DFT results

Ca$_{24}$Co$_5$InO$_{36}$ in P-3 | r2SCAN+U | mass density: 3.98 g/cc | energy above the lowest-energy combination of other phases: 48 meV atom⁻¹
Ga$_4$Te$_5$S in Pmm2 | r2SCAN+rVV10 | mass density: 5.26 g/cc | energy above the lowest-energy combination of other phases: 26 meV atom⁻¹ | cohesive energy E$_c$: 3.21 eV per atom
Y$_2$O$_2$(O$_2$) in C2/m | r2SCAN+rVV10 | mass density: 5.26 g/cc | energy above the lowest-energy combination of other phases: -17 meV atom⁻¹ | cohesive energy E$_c$: 6.64 eV per atom
Li$_2$IrGa in F-43m | DFT-r2SCAN | mass density: 8.74 g/cc | energy above the lowest-energy combination of other phases: -8 meV atom⁻¹ | cohesive energy E$_c$: 3.73 eV per atom | DOS(E$_F$): 0.27 per eV per atom
Ca$_2$Ag$_5$Zn$_5$ in Pmmm | r2SCAN+rVV10 | mass density: 7.09 g/cc | energy above the lowest-energy combination of other phases: 5 meV atom⁻¹ | cohesive energy E$_c$: 2.60 eV per atom | DOS(E$_F$): 0.42 per eV per atom
L-SbOF in Pnma | DFT-r2SCAN | mass density: 4.85 g/cc | energy above the lowest-energy combination of other phases: 25 meV atom⁻¹ | cohesive energy E$_c$: 3.97 eV per atom
Al$_2$SeO$_6$ in Pnnm | r2SCAN+rVV10 | mass density: 4.53 g/cc | energy above the lowest-energy combination of other phases: 20 meV atom⁻¹ | cohesive energy E$_c$: 5.18 eV per atom
Sr$_2$GeSe$_4$ in Ama2 | DFT-r2SCAN | mass density: 4.54 g/cc | energy above the lowest-energy combination of other phases: -16 meV atom⁻¹ | cohesive energy E$_c$: 4.02 eV per atom; vs measured: density 4.66 g/cm³ (orthorhombic, calculated from lattice parameters)
Pb$_2$SiSe$_4$ in P2$_1$/c | DFT-r2SCAN | mass density: 6.02 g/cc | energy above the lowest-energy combination of other phases: -21 meV atom⁻¹ | cohesive energy E$_c$: 3.55 eV per atom
cubic SrZrO3 in Pm-3m | DFT-r2SCAN | mass density: 5.28 g/cc | energy above the lowest-energy combination of other phases: 51 meV atom⁻¹ | cohesive energy E$_c$: 6.74 eV per atom; vs measured: density 5.48 g/cm³ (cubic, theoretical (X-ray) density)
Rh3InSnSe2 in R-3m | DFT-r2SCAN | mass density: 8.84 g/cc | energy above the lowest-energy combination of other phases: 26 meV atom⁻¹ | cohesive energy E$_c$: 4.34 eV per atom | DOS(E$_F$): 0.20 per eV per atom
Cu2ZnSnS4 in Pmn21 | DFT-r2SCAN | mass density: 4.60 g/cc | energy above the lowest-energy combination of other phases: 10 meV atom⁻¹ | cohesive energy E$_c$: 3.61 eV per atom; vs measured: Cu2ZnSnS4 (kesterite, I-4): density 4.6 g/cm³ (X-ray density from cell and atomic weights, approximate)
AgBi$_3$S$_5$ in C2/m | r2SCAN+rVV10 | mass density: 6.76 g/cc | energy above the lowest-energy combination of other phases: -2 meV atom⁻¹ | cohesive energy E$_c$: 3.31 eV per atom; vs measured: density 6.72 g/cm³ (calculated from measured unit cell, X-ray density)
Mg$_4$Rh$_5$In in R-3m | DFT-r2SCAN | mass density: 7.99 g/cc | energy above the lowest-energy combination of other phases: 1 meV atom⁻¹ | cohesive energy E$_c$: 4.16 eV per atom | DOS(E$_F$): 0.43 per eV per atom
HgBiAs in C2/m | r2SCAN+rVV10 | mass density: 10.15 g/cc | energy above the lowest-energy combination of other phases: 54 meV atom⁻¹ | cohesive energy E$_c$: 2.09 eV per atom | DOS(E$_F$): 0.13 per eV per atom
ZrTi$_2$Ge in Cmcm | r2SCAN+rVV10 | mass density: 6.02 g/cc | energy above the lowest-energy combination of other phases: 5 meV atom⁻¹ | cohesive energy E$_c$: 5.60 eV per atom | DOS(E$_F$): 0.68 per eV per atom
Ta$_4$Mo$_3$Fe in Pmmm | DFT-r2SCAN | mass density: 13.75 g/cc | energy above the lowest-energy combination of other phases: 29 meV atom⁻¹ | cohesive energy E$_c$: 6.82 eV per atom | DOS(E$_F$): 0.53 per eV per atom
ZnMnSi2O6 in C2/c | r2SCAN+rVV10 | mass density: 4.00 g/cc | energy above the lowest-energy combination of other phases: 7 meV atom⁻¹ | cohesive energy E$_c$: 5.74 eV per atom
BaAg$_6$F$_{12}$ in R-3m | DFT-r2SCAN | mass density: 6.07 g/cc | energy above the lowest-energy combination of other phases: 18 meV atom⁻¹ | cohesive energy E$_c$: 3.28 eV per atom
CaZr$_4$Te$_2$Se$_6$ in C2/m | DFT-r2SCAN | mass density: 5.13 g/cc | energy above the lowest-energy combination of other phases: 18 meV atom⁻¹ | cohesive energy E$_c$: 4.99 eV per atom | DOS(E$_F$): 0.37 per eV per atom
Ti$_2$NbPd in Fm-3m | DFT-r2SCAN | mass density: 7.66 g/cc | energy above the lowest-energy combination of other phases: 92 meV atom⁻¹ | cohesive energy E$_c$: 5.22 eV per atom | DOS(E$_F$): 1.06 per eV per atom
Hf$_3$ZrN$_2$ in C2/m | DFT-PBEsol | mass density: 11.77 g/cc | energy above the lowest-energy combination of other phases: 26 meV atom⁻¹ | DOS(E$_F$): 0.94 per eV per atom
Sc5Te6 in C2/m | r2SCAN+rVV10 | mass density: 5.57 g/cc | energy above the lowest-energy combination of other phases: 29 meV atom⁻¹ | cohesive energy E$_c$: 4.70 eV per atom | DOS(E$_F$): 0.58 per eV per atom
Bi$_2$FeO$_6$ in P4$_2$/mnm | r2SCAN+U | mass density: 8.03 g/cc | energy above the lowest-energy combination of other phases: 65 meV atom⁻¹ | DOS(E$_F$): 0.20 per eV per atom
Li$_{24}$Mn$_3$GeCl$_{32}$ in I4/mmm | r2SCAN+U | mass density: 2.33 g/cc | energy above the lowest-energy combination of other phases: 11 meV atom⁻¹
RbSrBO3 in P63/mmc | DFT-r2SCAN | mass density: 4.10 g/cc | energy above the lowest-energy combination of other phases: 22 meV atom⁻¹ | cohesive energy E$_c$: 5.57 eV per atom
Pd32C in Pm-3m, no spin | DFT-r2SCAN | mass density: 11.67 g/cc | cohesive energy E$_c$: 4.18 eV per atom | DOS(E$_F$): 1.833 per eV per atom
Ho5Tl4 in P63/mcm | DFT-r2SCAN | mass density: 11.16 g/cc | energy above the lowest-energy combination of other phases: 8 meV atom⁻¹ | DOS(E$_F$): 0.64 per eV per atom
MgSi$_{24}$O$_{48}$ in P1, non-spin-polarized | DFT-r2SCAN | mass density: 2.52 g/cc | cohesive energy E$_c$: 6.37 eV per atom
triclinic potassium gadolinium double molybdate | DFT-r2SCAN | mass density: 4.95 g/cc | energy above the lowest-energy combination of other phases: -36 meV atom⁻¹ | cohesive energy E$_c$: 5.85 eV per atom
Hf5Sb3 in Pnma | DFT-PBEsol | mass density: 12.22 g/cc | energy above the lowest-energy combination of other phases: 20 meV atom⁻¹ | DOS(E$_F$): 0.70 per eV per atom
SrAuP in P63/mmc | DFT-HSE06 | mass density: 7.55 g/cc | energy above the lowest-energy combination of other phases: -116 meV atom⁻¹